Simulation summary

## Li5Ag (P-62m)
TPSS results
DOS within ~0.2 eV of EF: 0.403 states/eV per atom

## YNi₂P₂ (P3̄m1), fixed ScNi₂P₂ cell
PBEsol results
DOS within ~0.2 eV of EF: 0.650 states/eV per atom
intraband plasma frequency ωp (isotropic average): 4.854 eV
ħω_p,ab: 4.794 eV
ωp ∥ c: 4.972 eV
product of resistivity and electron mean free path, averaged over directions: 10.91 10⁻¹⁶ Ω m²
resistivity–mean free path product in the basal plane: 11.43 10⁻¹⁶ Ω m²